Computed values

With optB86b-vdW, we obtain for tetragonal HfThCl$_8$ (space group I-4m2, no. 119) (+0.5% (110) biaxial strain) a calculated minimum direct band gap of 3.371 eV.

With r2SCAN0, we obtain for rhombohedral barium hexafluoronickelate(IV) (BaNiF$_6$) (space group R-3m, no. 166) a calculated minimum direct band gap of 4.947 eV.

With DD-RSH-CAM, we obtain for KCaAs (space group P4/nmm) (on the lattice of KCaP) a calculated minimum direct band gap of 2.834 eV.

Calculations on SnZrI6 (space group R-3) with HSE06 hybrid DFT yield a calculated minimum direct band gap of 1.992 eV.

Calculations on rock salt lead sulfide (under uniaxial strain of -0.5% in the [110] direction) with GGA-PBEsol (remark: doubtful: the gap is so narrow that the bands may be crossed or inverted) yield a calculated minimum direct band gap of 0.115 eV. Experiment gives unstrained PbS (rocksalt, Fm-3m) a smallest direct gap of 0.41 eV (300 K, direct).

Calculations on orthorhombic BeCd$_2$O$_3$ (space group Imm2, no. 44) (-1.6% (001) biaxial strain) with DD-RSH-CAM yield a calculated minimum direct band gap of 2.911 eV.

Calculations on monoclinic Li$_2$Tl$_2$STe$_3$ (space group C2, no. 5) (-1% (001) biaxial strain) with DD-r2SCANH+SOC yield a calculated minimum direct band gap of 1.388 eV.

Calculations on cubic Au$_3$VTe$_4$ (space group P-43m, no. 215) with HSE06 hybrid DFT yield a calculated minimum direct band gap of 1.242 eV.

With TM, we obtain for Sc2InN3 (space group P-3m1) (-3.6% biaxial strain in the (0001) plane, other dimensions held) a calculated minimum direct band gap of 1.962 eV.

With MN12-L, we obtain for Li2LaAlO4 (space group I-42m) a calculated minimum direct band gap of 5.348 eV.

With GGA-PBEsol, we obtain for orthorhombic InAlPSb (space group Pmm2, no. 25) (at a pressure of 0.5 GPa) a calculated minimum direct band gap of 0.286 eV.

Calculations on rhombohedral Al$_4$NP$_2$As (space group R3m, no. 160) (at the lattice parameters of Ga$_4$NP$_2$As) with r2SCAN0 yield a calculated minimum direct band gap of 1.528 eV.

With PBE0, we obtain for monoclinic Sn$_3$Ge$_3$Se$_2$Te$_4$ (space group Cm, no. 8) (at a pressure of 4.5 GPa) a calculated minimum direct band gap of 0.676 eV.

Calculations on BeCd2ZnTe4 (space group R3m) (+3% biaxial strain in the (0001) plane, other dimensions held) with HSE06 hybrid DFT yield a calculated minimum direct band gap of 1.759 eV, a strain energy per atom of 15.82 meV per atom and an average in-plane stress (tensile positive) of 2.611 GPa.

Calculations on BaAl2ZrO6 (space group P-3m1) (on the lattice of PbAl2ZrO6) with rSCAN yield a calculated minimum direct band gap of 2.692 eV.

Calculations on Li7TaO6 (space group R3) (-2.25% biaxial strain in the (11-20) plane) with HSE06 hybrid DFT yield a calculated minimum direct band gap of 6.367 eV.

With HSE06 hybrid DFT, we obtain for tetragonal Tl$_2$SCl$_4$IBr (space group I4mm, no. 107) a calculated minimum direct band gap of 2.528 eV.

Calculations on orthorhombic BaCdPt$_2$O$_6$ (space group Amm2, no. 38) with DD-r2SCANH yield a calculated minimum direct band gap of 2.385 eV.

Calculations on Gd2S3-type scandium oxide (space group Pnma, no. 62) with HSE06 hybrid DFT yield a calculated minimum direct band gap of 3.985 eV. Experiment gives Sc2O3 (cubic, Ia-3) a band gap of 6.0 eV.

Calculations on pyrochlore Lu2Ti2O7 (space group Fd-3m) (-0.5% biaxial strain in the (001) plane) with HSE06 hybrid DFT yield a calculated minimum direct band gap of 4.338 eV.

With mBJ, we obtain for BeZnSe2 (space group P-4m2) (+2% uniaxial strain along [001]) a calculated minimum direct band gap of 3.596 eV.

Calculations on rhombohedral Y$_3$ScO$_6$ (space group R-3, no. 148) (under uniaxial strain of +2% in the [11-20] direction) with r2SCAN meta-GGA yield a calculated minimum direct band gap of 5.161 eV.

With evGW@r2SCAN, we obtain for SbTeS2 (space group P1) (on the lattice of AsTeS2) a calculated minimum direct band gap of 1.224 eV.

Calculations on monoclinic TiPt$_3$S$_3$Se$_5$ (space group Pm, no. 6) with HSE06+D3(BJ) yield a calculated minimum direct band gap of 0.606 eV.

Calculations on ZnO (space group F-43m) (+1.5% uniaxial strain along [001]) with r2SCAN meta-GGA yield a calculated minimum direct band gap of 1.096 eV. In the lab, unstrained ZnO (zinc blende, F-43m) shows a band gap of 3.27 eV.

With RS-DDH, we obtain for trigonal Sc$_2$InGaO$_6$ (space group P-3m1, no. 164) (under uniaxial strain of -3% in the [0001] direction) a calculated minimum direct band gap of 4.111 eV.

Calculations on monoclinic lead zirconate (PbZrO$_3$) (space group P2$_1$/m, no. 11) (at a pressure of 8 GPa) with DD-RSH-CAM yield a calculated minimum direct band gap of 4.495 eV.

Calculations on CaO2 (space group Immm) with r2SCAN-L yield a calculated minimum direct band gap of 2.491 eV.

Calculations on orthorhombic Pb$_2$AlTaO$_6$ (space group Pmm2, no. 25) with r2SCAN meta-GGA yield a calculated minimum direct band gap of 1.864 eV.

With HSE12+SOC, we obtain for orthorhombic Hg$_2$Zn$_3$S$_2$Te$_3$ (space group Imm2, no. 44) a calculated minimum direct band gap of 0.820 eV and a hole eff. mass (directional harmonic avg.) of 0.197 m0.

With HSE06 hybrid DFT, we obtain for BeAu2SnS4 (space group I-4) (on the lattice of BeAg2SnS4) a calculated minimum direct band gap of 0.934 eV.

With SCAN+rVV10, we obtain for alpha-As2Te3 (space group C2/m) a calculated minimum direct band gap of 0.574 eV. Experimentally, it has a band gap of 1.0 eV (monoclinic, 0 K).